Simulation summary

Crystal  Case  Functional  Remark  Result
free-standing (100) slab of tetragonal (P42/nmc) ZrO2 with 8 cation layers  indexed on a 3.6 × 3.6 × 5.2 Å cell, with 3 × (O replaced by NH) on each face per 37 Å² cell  r²SCAN+rVV10  not checked against measurements; it may have no barrier to the lower form; sensitive to the arrangement of H; only metastable  mean bond length of NH bound to 3 cations (at the face with the lower vacuum level) 2.26 Å; mean Bader charge of NH bound to 3 cations (at the face with the lower vacuum level) -1.22 e; mean bond length of NH2 bound to 2 cations (at the face with the lower vacuum level) 2.38 Å; mean Bader charge of NH2 bound to 2 cations (at the face with the lower vacuum level) -0.67 e; mean bond length of O bound to 3 cations (at the face with the lower vacuum level) 2.15 Å; mean Bader charge of O bound to 3 cations (at the face with the lower vacuum level) -1.34 e
slab model of the orthorhombic Pca21 HfO2 (111) surface (free-standing, 5 cation layers)  polar axis c, with 2 × (O replaced by NH) on each face per 45 Å² cell  r²SCAN+rVV10  not checked against measurements  mean bond length of NH bound to 3 cations (at the polarization's positive face) 2.28 Å; mean Bader charge of NH bound to 3 cations (at the polarization's positive face) -1.25 e; mean bond length of O bound to 2 cations (at the polarization's positive face) 2.01 Å; mean Bader charge of O bound to 2 cations (at the polarization's positive face) -1.29 e; mean bond length of O bound to 3 cations (at the polarization's positive face) 2.13 Å; mean Bader charge of O bound to 3 cations (at the polarization's positive face) -1.35 e
m-Hf0.5Zr0.5O2 (-101) slab in vacuum (P21/c, 8 cation layers)  Hf and Zr in alternate planes, with 3 × (O replaced by NH) on each face per 35 Å² cell  r²SCAN+rVV10  not checked against measurements  mean bond length of NH bound to 3 cations (at the surface) 2.21 Å; mean Bader charge of NH bound to 3 cations (at the surface) -1.21 e; mean bond length of NH2 bound to 2 cations (at the surface) 2.31 Å; mean Bader charge of NH2 bound to 2 cations (at the surface) -0.64 e; mean bond length of O bound to 3 cations (at the surface) 2.09 Å; mean Bader charge of O bound to 3 cations (at the surface) -1.32 e